Computed values

r2SCAN+rVV10 run on GeCSi6 [Cmm2] (remark: doubtful: it includes the strain energy of another functional's geometry) finished: mixing energy relative to GeSi3 and CSi3 in the Cmme structure = -90.81 meV atom⁻¹